First-principles data

orthorhombic MoGaB (molybdenum gallium boride) in Cmcm | DFT (r2SCAN) | magnetic moment per atom: 0.00 μB per atom
hexagonal intermetallic Zr₂Fe₃Al in P6₃/mmc | DFT (r2SCAN) | formation energy: -0.31 eV per atom
cubic MgCo₂S₄ (magnesium cobalt sulfide) in Fd-3m | DFT (r2SCAN) | cell volume per atom: 16.6 Å³/atom
triclinic N₂IO₆Br in P1 | r2SCAN+D4 | cell volume per atom: 17.7 Å³/atom
orthorhombic RbBaAuO₂ (rubidium barium gold oxide) in Cmmm | DFT (r2SCAN) | formation energy: -1.67 eV per atom
NaEu2BiO6 in R3 | r2SCAN+rVV10 | cell volume per atom: 14.5 Å³/atom
CeCoCu in Pnma | DFT (r2SCAN) | cell volume per atom: 16.3 Å³/atom
orthorhombic NaLiCrO₄ (sodium lithium chromium oxide) in Imma | DFT (r2SCAN) | magnetic moment per atom: 0.00 μB per atom
rhombohedral KInO₂ (potassium indium oxide) in R-3m | DFT (PBE) | cell volume per atom: 15.1 Å³/atom
triclinic CoHfF₆ (cobalt hafnium fluoride) in P-1 | r2SCAN+U | site magnetic moment (max.): 2.65 Bohr magnetons | saturation magnetization: 0.00 T | energy of the lowest non-ferromagnetic order relative to the ferromagnetic state: -1 meV per magnetic atom
tetragonal Na₄TlBr₅ (sodium thallium bromide) in I4/m | r2SCAN+rVV10 | Tl-s weight at the VB edge: 36 %
Si2ON2 in Cmc21 | derived from r2SCAN and from AFQMC on cohesion (with the RPA's size correction) | volume-normalised AFQMC cohesive energy: 0.525 eV/Å³